Cu(111) (clean surface), C atom (bonded to 3 H and N; one of 2 alike) of intact adsorbed AlH3(NEtMe2), coverage 1.14 per nm² by RPBE ΔSCF on r2SCAN+rVV10 geometries (remark: not checked against measurements; at best metastable, as a reacted form is lower; the hole is probably overscreened in this small cell; a charge-transfer final state, so the main line may lie higher) → core-level C 1s binding-energy shift (relative to C bonded to 3 H and N in gaseous AlH3(NEtMe2), after adding the adsorbate-free surface's work function) -0.26 eV